Simulation summary

Li2 O9 W2 Zn2 [P-3c1, no. 165] by Boltzmann equation in r2SCAN+rVV10 -> proportion of κL due to wave-like phonon tunnelling at 300 K (Boltzmann equation, r2SCAN) 25.25 %, maximum-to-minimum directional phonon thermal conductivity ratio at 300 K from vdW-corrected r²SCAN 1.09, vdW-corrected r2SCAN phonon thermal conductivity κph in the direction of poorest heat conduction at 300 K 1.84 W/m·K, average frequency-normalised phonon broadening at 300 K from r2SCAN including dispersion interactions 5.7 %, orientation-averaged phonon thermal conductivity at 300 K from r²SCAN Boltzmann transport calculations 1.96 W/m·K
Al2 As1 Sb1 [I-42d, no. 122], (211) surface plane by r2SCAN+rVV10 -> surface energy γ 0.94 J/m²